First-principles data

CsRb4CuSb2 (R-3m)
functional: r²SCAN+rVV10
mean atomic volume: 39.5 Å3/atom

SrMgIn2I6 (R3)
functional: r²SCAN+rVV10
mean atomic volume: 41.4 Å3/atom

Co2O3 (R-3c)
functional: r²SCAN+U
mean atomic volume: 8.5 Å3/atom

Rb2KMnO4 (Imm2)
functional: r²SCAN+U
mean atomic volume: 20.2 Å3/atom